Crystal & Space group & Case & measured & Method & Remark & Result \\
\hline
AuGaTe2 & P3m1 & neutral Te vacancy (next to 1 Au and 3 Ga), 36-atom cell & - & LDA & - & average nearest-neighbor outward relaxation at the defect site -0.484 angstrom; maximum host-atom displacement Δr_max 0.806 angstrom \\
Cd4Te3Se & P-43m & - & - & PBE & - & energy relative to the composition-weighted average of CdTe and CdSe in their F4̄3m forms 9.748 meV atom⁻¹ \\
wurtzite MgO & - & (112̄0) face, d_slab = 9.9 Å & bulk MgO (Fm-3m): band gap = 7.7 eV (direct, optical) & HSE06 & - & theoretical Eg 4.65 eV \\
monoclinic Sb₄AsTe₄Br & Cm & two-dimensional (2D) nanosheet, number of layers: 1 & - & PBE+D3(BJ) & - & enthalpy of formation -0.05 eV/atom \\
Ga3AlO6 & R3 & - & - & MACE-MPA-0 (machine-learned potential) & - & C44 87.28 GPa; Hill-averaged Poisson ratio 0.294; longitudinal acoustic velocity (polycrystalline average) 7.758 km s⁻¹; transverse acoustic velocity vT in polycrystalline form 4.188 km s⁻¹; elastic-constant Debye temperature TD 654.0 K \\
orthorhombic NaNO₂ & Imm2 & (100) face, d_slab = 7.1 Å & - & LAK & doubtful: it includes the strain energy of another functional's geometry & surface energy σ 0.31 J m⁻² \\
beta-Sn₃N₄ & - & - & Sn3N4 (γ, spinel, Fd-3m): shear modulus = 64 GPa (nanoindentation) & PBEsol & - & G_Hill 30.35 GPa; Young's modulus (Voigt–Reuss–Hill average) 83.75 GPa; C11 142.6 GPa; C12 110.6 GPa; C13 72.84 GPa \\
PdAl2 & Fm-3m & - & - & PBE & - & volume per atom 17.5 A^3/atom \\
alpha-Si₃N₄ & - & selenium at the nitrogen position (Se_N) (site 1 of 4), on 1 of 16 sublattice sites & - & AM05 & doubtful: it includes the strain energy of another functional's geometry & substitution energy 6.65 eV \\
hexagonal In₃Ag & P6₃/mmc & nickel at the silver position (Ni_Ag), on 1 of 6 sublattice sites & - & PBE & doubtful: it includes the strain energy of another functional's geometry & substitution energy 0.23 eV \\
orthorhombic ZrBaTe₆ & Amm2 & - & - & LDA & doubtful: it includes the strain energy of another functional's geometry & enthalpy of formation -0.71 eV/atom \\
trigonal Si₅C₃Ge₂ & P3m1 & - & - & AM05 & - & mean density of states in a window of roughly ±0.4 eV centred on EF 0.225 states/eV per atom \\
tetragonal ScYN₂ & P4/mmm & (110) face, d_slab = 11.7 Å & - & r²SCAN & - & theoretical Eg 0.38 eV \\
orthorhombic Zr₃HfS₈ & C222 & - & - & PBEsol & doubtful: it includes the strain energy of another functional's geometry & enthalpy of formation -1.50 eV/atom \\
rhombohedral Ga₂PSb & R3m & cadmium at the gallium position (Cd_Ga) (next to 1 P and 3 Sb), doped with 7.14% cadmium & - & r²SCAN & - & mean density of states in a window of roughly ±0.4 eV centred on EF 0.128 states/eV per atom \\
tetragonal MoW₂ & I4/mmm & (001) face, d_slab = 14.2 Å & - & EAM (force field) & - & surface energy σ 3.21 J m⁻² \\
monoclinic CuLi₂TeS₃I & Cm & - & - & r²SCAN & - & theoretical Eg 1.39 eV \\
monoclinic Al₆Ag & C2/m & neutral vacant aluminum site (Va_Al) (next to 1 Ag and 11 Al), supercell size: 28 atoms, chemical potential limit: Al-rich & - & PBEsol & doubtful & energy of formation 0.73 eV \\
Sc2TaNbO8 & P2 & - & - & r²SCAN & - & highest Γ-point phonon frequency of the simulation cell 826.6 cm⁻¹ \\
monoclinic Mn₅O₈ & C2/m & neutral vacant oxygen site (Va_O) (site 2 of 3), 26-atom supercell & - & PBE & - & average nearest-neighbor outward relaxation at the defect site 0.058 angstrom; maximum host-atom displacement Δr_max 0.176 angstrom \\
orthorhombic BAl₂P₂As & Imm2 & (100) face, d_slab = 7.3 Å & - & r²SCAN & - & nearest-neighbor distance averaged over all atoms 2.105 angstrom; extent of the slab's atomic coordinates along the surface normal 5.860 angstrom; shortest interatomic distance 1.919 angstrom \\
rhombohedral K₄SeTe & R3̄m & (112̄0) face, d_slab = 5.6 Å & - & PBE & doubtful: it includes the strain energy of another functional's geometry & surface energy σ 0.20 J m⁻² \\
BaSrZrSnO6 & I-4 & - & - & mBJ & doubtful & hole effective mass (harmonic mean over directions) 2.671 m_0 \\
cubic Al₂IrMg & Fm3̄m & - & - & LAK & - & mean density of states in a window of roughly ±0.4 eV centred on EF 0.222 states/eV per atom \\